compound; space group; case; functional; remark; result
bond-breaking step CH3CH2OH* → CH3CH2O* + H* on fluorine-precovered molybdenum (110), 10.7 F nm⁻²; -; cell cross-section 1.12 nm^2; harmonic transition-state theory on rev-vdW-DF2; "this method missed its lab check on clean surfaces' barriers; the layer has a lower arrangement that the search missed; the barrier may be too high, as the path starts above the reactants' lowest state; any barrier to entering the layer is left out"; log10 of the unblocked reaction probability per gas-surface encounter at 300 °C (no blocking by the layer) -0.1
single Mo adatom on Co(0001) with Ti in a quarter of its top layer; -; -; transition-state theory on RPBE; "not checked against measurements; the added element's arrangement is assumed; the prefactor is assumed, and may be tenfold off"; "atomic exchange rate per path, adatom with surface atom, at 25 °C 4.9e-15 s⁻¹; atomic exchange rate per path, adatom with surface atom, at 100 °C 1.3e-09 s⁻¹; atomic exchange rate per path, adatom with surface atom, at 250 °C 0.0021 s⁻¹; atomic exchange rate per path, adatom with surface atom, at 400 °C 5.5 s⁻¹"
bare TiN(100); -; "surface Ti atom (bonded to 5 N and H; 0.1 Å below the adsorbate-free surface's top heavy atom) beside intact adsorbed Ta(NMe2)5, coverage 0.86 per nm²"; PBEsol ΔSCF on r²SCAN+rVV10 geometries; "its lab check passed, but had no case like this; its calibration, in a metal, may not carry over"; E_B(Ti 2p3/2) (E_F = 0, calibrated to one experimental line) 454.74 eV
the reaction HCN* → CH* + N* on Al/Sc-terminated Al3Sc(111); -; -; RPBE//rev-vdW-DF2; not checked against measurements; reaction energy for separately adsorbed reactants and products -0.47 eV
Al(dmap)(CH3)2 adsorbed on Al/Ni-terminated NiAl(110); -; dmap: 1-dimethylamino-2-propoxide; rev-vdW-DF2; this method missed its lab check; "E_ads (negative if bound) -1.43 eV; ΔE_form, energy zero set by solid Al and CH4, H2O, NH3 and H2 gases 2.78 eV"
bare W(110); -; "reaction [C5H7O2]* + Mo(C6H6)2 → [C5H7O2]Mo(C6H6)* + C6H6 at a full inhibitor layer of acetylacetone (enol) (bound by Hacac → C5H7O2* + ½ H2; 2.7 per nm²), 1.48 nm² cell, gas at 10 Pa"; transition-state theory on optB88-vdW//r²SCAN+rVV10; "not checked against measurements; from a constrained structure, not a true saddle; with estimated vibrations"; "Arrhenius E_a of the reaction from the adsorbed state at 250 °C 1.88 eV; log10 k_fwd (k_fwd in s⁻¹, adsorbed reactant) at 250 °C -7.1"
layer of adsorbed NH on Si-terminated C49 TiSi2(021) (lattice parameters a < c < b); -; cell cross-section 1.36 nm^2; r²SCAN+rVV10//rev-vdW-DF2; "not checked against measurements; the surface itself rearranges; lies above a mixture of thinner and denser layers in rev-vdW-DF2"; "mean formation energy per adsorbate at 9.6 per nm², against NH3(g) and H2(g) -0.56 eV; mean formation energy per adsorbate at 11.1 per nm², against NH3(g) and H2(g) -0.52 eV"
InGaZnO4; P2/m; Li on Zn's site next to Si on Ga's site, Ga and Zn ordered in rows, charge +1, spin 1/2, about C1 symmetry, nucleus: Ga with 4 O at 1.84 to 1.87 Å, 2.66 Å from the atom with the most spin; PBEsol on HSE06 geometries; the isotropic part lacks core polarization; "⁶⁹Ga isotropic hyperfine coupling -20.1 MHz; ⁶⁹Ga anisotropic hyperfine parameter b (A∥ = a + 2b) -0.08 MHz"
amorphous Al2O3 with 7.2 OH per nm²; -; "reaction C3H9OSi* + H2O → C3H10OSi + OH* at a full inhibitor layer of (dimethylamino)trimethylsilane (bound by SiMe3(NMe2) + H* → SiC3H9* + C2H7N; 2.7 per nm²), 1.11 nm² cell, gas at 10 Pa"; transition-state theory on optB88-vdW//r²SCAN+rVV10; "r2SCAN+rVV10 missed its lab check on layers' densities and losses; one patch of a glass that a learned potential made; other bonds change too; the slab has a lower form"; "E_a,des of the gaseous product at 250 °C (Arrhenius) 0.88 eV; decadic logarithm of the rate constant for release of the gaseous product from the surface in s⁻¹ at 250 °C 9.8"
one Sb atom on free-standing monolayer 1H-WS2 with one S vacancy in the upper face; -; where it lands from above; r²SCAN+rVV10; -; "Bader partial charge of antimony 0.14 e; Hirshfeld moment on Sb 0.22 Bohr magnetons; total spin magnetic moment 1 Bohr magnetons; nearest-neighbour Sb–W distance 2.77 angstrom"
reaction Si(CH3)(OSiH3)3 + NH2OH → Si(CH3)(ONH2)(OSiH3)2 + SiH3(OH) in aqueous solution; -; purely implicit solvation in pure water, undissociated molecules at 1 M; r²SCAN-D4/SMD//B3LYP-D4; checked against only a few measurements; ΔG_rxn at 25 °C 15.5 kJ mol⁻¹
In-Ga-Zn oxide (amorphous, 2:1:1 metal atomic ratio); -; "Ga atom (bonded to 4 O; 3.41 Å from the defect) at an O vacancy (charge 0; the missing O was bonded to 2 In and 2 Zn; nearest metals Zn at 1.6 Å, Zn at 1.9 Å, In at 2.1 Å, In at 2.5 Å and Ga at 3.4 Å)"; LAK on r²SCAN geometries; "such values missed their lab check; a learned potential made the glass"; gallium-71 quadrupolar coupling C_Q -15.9 MHz